Task: estimate the r2SCAN meta-GGA result for Ti5WRu6 (Immm).
Answer: plasma frequency 3.67 eV, RMS Fermi velocity 4.27 ×10⁵ m/s, figure of merit ρ_0λ 16.8 ×10⁻¹⁶ Ω m², lowest free-carrier plasma energy 3.43 eV, maximum plasma energy ħω_p 3.97 eV and resistivity × MFP along the best axis 13.7 ×10⁻¹⁶ Ω m²

Task: estimate the r2SCAN meta-GGA result for CaMnNiAs₂ (I4̄m2, tetragonal).
Answer: plasma frequency 3.50 eV, RMS Fermi velocity 3.94 ×10⁵ m/s, figure of merit ρ_0λ 18.0 ×10⁻¹⁶ Ω m², lowest free-carrier plasma energy 3.29 eV, maximum plasma energy ħω_p 3.88 eV and resistivity × MFP along the best axis 14.8 ×10⁻¹⁶ Ω m²

Q: What does r2SCAN meta-GGA give for ScHfZnGa (P4mm, tetragonal)?
A: The plasma frequency is 2.37 eV, the RMS Fermi velocity is 3.93 ×10⁵ m/s, the figure of merit ρ_0λ is 39.7 ×10⁻¹⁶ Ω m², the lowest free-carrier plasma energy is 2.05 eV, the maximum plasma energy ħω_p is 2.51 eV and the resistivity × MFP along the best axis is 35.7 ×10⁻¹⁶ Ω m².

Task: estimate the r2SCAN meta-GGA result for La2NbN3 (C2/c).
Answer: plasma frequency 1.59 eV, RMS Fermi velocity 2.86 ×10⁵ m/s, figure of merit ρ_0λ 61.3 ×10⁻¹⁶ Ω m², lowest free-carrier plasma energy 0.97 eV, maximum plasma energy ħω_p 1.92 eV and resistivity × MFP along the best axis 43.4 ×10⁻¹⁶ Ω m²